Simulation summary

HISS gives a Ge$_\text{i}$ center in elemental silicon (total magnetization (μB): 1 for q = +1, 0 for q = 0, metastable minimum for q = +1) (remark: one charge is never the lowest (negative U); such barriers missed their lab check, and real ones can be far lower) an activation barrier for capture of an electron at charge +1, Marcus model of 0.30 eV and a Marcus barrier for valence-band hole capture by the 0 charge state of 0.04 eV.
DD-r2SCAN gives a C$_\text{O}$ center in monoclinic hafnium dioxide (on O bonded to 3 Hf at 2.08 Å on average, magnetization 0 μB per cell at charge +6 and 1 μB per cell at charge +5) (remark: it has rearranged away from the named sites; one charge is never the lowest (negative U); an unsure charge correction; other motions may carry the capture; such barriers missed their lab check, and real ones can be far lower) an activation barrier for capture of an electron at charge +6, Marcus model of 0.27 eV.